DFT results

[HSE06] trigonal Hf2N2S (P-3m1, No. 164), N-on-S antisite: transition level above valence band (0/-1) = 0.01 eV, transition level below conduction band (0/-1) = 1.75 eV
[HSE06] Sr2SnO4 (Cmce), Sn on Sr's site (remark: further charges may be stable): transition level above valence band (+2/0) = 2.46 eV, transition level below conduction band (+2/0) = 2.15 eV
[HSE06] CuNiSbS3 (P212121), Ni vacancy: transition level above valence band (-1/-2) = 0.57 eV, transition level below conduction band (-1/-2) = 0.86 eV
[r2SCAN with HSE06 band edges] Rb2Cd(SeO3)2 (R-3m), N on O's site: transition level above valence band (+1/0) = 0.98 eV, transition level below conduction band (+1/0) = 4.46 eV, transition level above valence band (0/-1) = 2.35 eV, transition level below conduction band (0/-1) = 3.10 eV
[HSE06] wurtzite gallium phosphide (P63mc, No. 186), substitutional Mg impurity at the Ga site: transition level above valence band (0/-1) = 0.06 eV, transition level below conduction band (0/-1) = 2.11 eV; vs measured: GaP (F-43m): defect level above the valence band = 0.06 eV (for Mg, acceptor), defect level above the valence band = 60 meV (for Mg, acceptor, Ga site)
[r2SCAN with HSE06 band edges] cubic HfCa6O8 (Fm-3m, No. 225), interstitial O: transition level above valence band (+1/0) = 1.01 eV, transition level below conduction band (+1/0) = 4.83 eV, transition level above valence band (0/-1) = 3.25 eV, transition level below conduction band (0/-1) = 2.60 eV, transition level above valence band (-1/-2) = 4.08 eV, transition level below conduction band (-1/-2) = 1.77 eV
[r2SCAN with HSE06 band edges] monoclinic AlVO4 (aluminum vanadate) (C2/m, No. 12), interstitial H atom: transition level above valence band (+1/0) = 2.62 eV, transition level below conduction band (+1/0) = 1.26 eV
[HSE06] tetragonal BeAg2SiS4 (I-4, No. 82), Si-on-S antisite: transition level above valence band (+4/+3) = 0.08 eV, transition level below conduction band (+4/+3) = 3.31 eV, transition level above valence band (+1/0) = 0.78 eV, transition level below conduction band (+1/0) = 2.60 eV, transition level above valence band (0/-1) = 1.75 eV, transition level below conduction band (0/-1) = 1.63 eV